Computed values

Calculations on GaPd₈Te₂ (P1̄) with PBEsol+DMFT yield a long-time d-shell moment in the paramagnet (maximum over sites) of 0.020 Bohr magnetons, a maximum instantaneous local moment of a d shell of 0.691 Bohr magnetons and a quasiparticle mass enhancement of 1.040.

With PBEsol+DMFT, we obtain for Ru_V in kagome-staircase nickel orthovanadate (site fraction 1/4) a long-time d-shell moment in the paramagnet (maximum over sites) of 1.842 Bohr magnetons and a maximum instantaneous local moment of a d shell of 1.891 Bohr magnetons.

Calculations on CoCuAl3 (R3m) with PBEsol+DMFT yield a long-time d-shell moment in the paramagnet (maximum over sites) of 0.426 Bohr magnetons and a maximum instantaneous local moment of a d shell of 1.456 Bohr magnetons.

With PBEsol+DMFT, we obtain for Li_Mn (next to 4 Co and 4 Mn) in AlCoMn₂ (F4̄3m) (site fraction 1/16) a long-time d-shell moment in the paramagnet (maximum over sites) of 3.199 Bohr magnetons and a maximum instantaneous local moment of a d shell of 3.445 Bohr magnetons.

Calculations on Ba2LaRuO6 (P-1) with PBEsol+DMFT (remark: not the ground state) yield a long-time d-shell moment in the paramagnet (maximum over sites) of 2.406 Bohr magnetons and a maximum instantaneous local moment of a d shell of 2.716 Bohr magnetons.

Calculations on Ni3Sn2Sb2 (Cm) with PBEsol+DMFT yield a long-time d-shell moment in the paramagnet (maximum over sites) of 0.046 Bohr magnetons, a maximum instantaneous local moment of a d shell of 0.958 Bohr magnetons and a quasiparticle mass enhancement of 1.178.

Calculations on a (110) film of CoVAs (approximately 8 Å thick, indexed in the ordered unit cell, with Ir on the outermost Co sites) with PBEsol+DMFT yield a long-time d-shell moment in the paramagnet (maximum over sites) of 0.499 Bohr magnetons and a maximum instantaneous local moment of a d shell of 1.930 Bohr magnetons.

With PBEsol+DMFT, we obtain for W_Mn in B2 MnNi (Pm3̄m) (dopant: W, 12.5%) a long-time d-shell moment in the paramagnet (maximum over sites) of 3.740 Bohr magnetons and a maximum instantaneous local moment of a d shell of 3.855 Bohr magnetons.

With PBEsol+DMFT, we obtain for Pd_S in orthorhombic indium monosulfide (site fraction 1/16) a long-time d-shell moment in the paramagnet (maximum over sites) of 0.000 Bohr magnetons and a maximum instantaneous local moment of a d shell of 0.583 Bohr magnetons.

With PBEsol+DMFT, we obtain for a sheet of CoTaTe₂ (P2₁/c) (layer number N = 1) a long-time d-shell moment in the paramagnet (maximum over sites) of 0.198 Bohr magnetons and a maximum instantaneous local moment of a d shell of 1.419 Bohr magnetons.

With PBEsol+DMFT, we obtain for a (10-11) film of CoNi2Al2 (about 9 Å thick (on the ordered crystal's own axes)) a long-time d-shell moment in the paramagnet (maximum over sites) of 0.378 Bohr magnetons, a maximum instantaneous local moment of a d shell of 1.392 Bohr magnetons and a quasiparticle mass enhancement of 1.700.

Calculations on H_O (next to 3 V) in V₂CaO₅ (P2₁/m) (site fraction 1/20) with PBEsol+DMFT yield a long-time d-shell moment in the paramagnet (maximum over sites) of 1.382 Bohr magnetons and a maximum instantaneous local moment of a d shell of 1.879 Bohr magnetons.

Calculations on the (110) facet of L21 InPd₂Mn (4.5 Å thick film) with PBEsol+DMFT yield a long-time d-shell moment in the paramagnet (maximum over sites) of 4.145 Bohr magnetons and a maximum instantaneous local moment of a d shell of 4.204 Bohr magnetons.

Calculations on neutral V_Sr (site 1 of 2) in Cu₂FeSr₃O₉ (P3̄) (simulation box of 45 atoms) with PBEsol+DMFT yield a long-time d-shell moment in the paramagnet (maximum over sites) of 2.961 Bohr magnetons and a maximum instantaneous local moment of a d shell of 3.219 Bohr magnetons.

Calculations on Mo₂W₂S₂Te₅Se (Cm) with PBEsol+DMFT yield a long-time d-shell moment in the paramagnet (maximum over sites) of 0.037 Bohr magnetons and a maximum instantaneous local moment of a d shell of 1.764 Bohr magnetons.

With PBEsol+DMFT, we obtain for Ti_Ga in cubic gallium arsenide (site fraction 1/16) a long-time d-shell moment in the paramagnet (maximum over sites) of 0.993 Bohr magnetons and a maximum instantaneous local moment of a d shell of 1.617 Bohr magnetons.